Simulation summary

With HSE06 ΔSCF on r2SCAN+rVV10 geometries, we obtain for an N atom (in Cl3H3MoN2; bonded to H, N and Mo) of the adsorbed product of the step O-MoCl4* + N2H4 → O-MoCl3(NHNH2)* + HCl (earlier: MoCl5 binds at O-H and loses Cl as HCl) on α-cristobalite SiO2(101) with 4.9 single silanols per nm² (coverage 0.61 per nm²) (remark: not checked against measurements; the product may have lower forms) a core-level N 1s binding-energy shift (relative to N bonded to 2 H and N in gaseous N2H4) of 0.05 eV.

With r2SCAN ΔSCF, we obtain for Hg on Si's site in β-Si3N4 [P63/m] (charge -2, atom: N with 2 Si at 1.63 to 1.64 Å and 1 Hg at 2.09 Å, 2.1 Å from the defect) (remark: such values missed their lab check) a core-level N 1s binding-energy shift (relative to the same site in the perfect crystal) of -2.55 eV, a core-level N 1s binding-energy shift (relative to the mean over N's sites in the perfect crystal) of -2.44 eV, an initial-state part of the N 1s shift (relative to the same site in the perfect crystal) of -2.24 eV and a final-state (screening) part of the N 1s shift (relative to the same site in the perfect crystal) of -0.31 eV.